Computed values

[HSEsol] tetragonal Ba₂CoPtN (space group No. 123) (remark: not the ground state; doubtful): calculated bandgap energy = 0.00 eV
[GGA-PBEsol] tetragonal Ta₃V₃In₂ (space group No. 107): formation energy = 0.04 eV atom⁻¹
[HSE06 hybrid DFT] monoclinic FeMnO₃ (space group No. 11): largest local magnetic moment (spin contribution) = 3.667 Bohr magnetons
[PET-OMAD-S (machine-learned potential)] WAs (space group Cmcm), -1.5% biaxial strain in the (001) plane: energy relative to the unstrained structure = 9.341 meV per atom, mean in-plane normal stress in the tension-positive convention = -6.417 GPa
[PET-OMat-S (machine-learned potential)] triclinic MoCo₃SiGe₃ (space group No. 1), pressure: 5 GPa: volume = 12.8 Å3/atom
[PET-MAD-S 1.6 (machine-learned potential)] monoclinic Hg₃Zn₂Se₅ (space group No. 8), uniaxially strained by +2% along [100]: energy relative to the unstrained structure = 2.591 meV per atom, uniaxial tensile stress (negative in compression) = 1.450 GPa
[HSE06 hybrid DFT] trigonal Al₃NiRu (space group No. 156): calculated bandgap energy = 0.00 eV
[r2SCAN meta-GGA] orthorhombic BiMoN₃ (space group No. 40), uniaxially strained by +1% along [100]: directionally averaged hole effective mass (harmonic mean) = 0.462 m_0, energy relative to the unstrained structure = 0.920 meV per atom, uniaxial tensile stress (negative in compression) = 1.938 GPa
[PET-OMat-S (machine-learned potential)] hexagonal ZrMnGe (space group No. 189) (remark: without LO-TO splitting): ω_max(Γ) = 281 cm^-1
[HSE06+D3] monoclinic C₆H₆N₂O₄S (space group No. 9), pressure: 1.5 GPa: a-axis lattice constant = 7.230 Å, cell length b = 14.13 Å, c-axis length = 7.011 Å, D_calc = 1.879 g/cm^3, mean NN distance = 1.179 Å, shortest bond length from C to its first coordination sphere = 1.079 Å
[WC] Co3Si (space group Cmcm): average DOS within approximately ±0.2 eV of the Fermi level = 0.709 states/eV per atom, spin polarisation in the vicinity of the Fermi level = -35.11 %, largest local magnetic moment (spin contribution) = 1.549 Bohr magnetons
[LDA (VWN)] rhombohedral ZrIrNiSn (space group No. 160), uniaxially strained by +2.4% along [112̄0]: average DOS within approximately ±0.2 eV of the Fermi level = 0.789 states/eV per atom, average Fermi velocity = 2.977 10⁵ m/s
[rVV10] RuGe (space group C2/m): formation energy = -0.02 eV atom⁻¹
[PET-OMat-S (machine-learned potential)] tetragonal TaNbN (space group No. 129): bulk elastic modulus = 248 GPa
[HSE06+SOC] tetragonal NdSCl (space group No. 129): calculated bandgap energy = 1.80 eV
[GGA-PBEsol] tetragonal RuAl₂B₂ (space group No. 127): lowest Γ-point phonon frequency excluding acoustic modes (imaginary reported as negative) = 146.2 cm^-1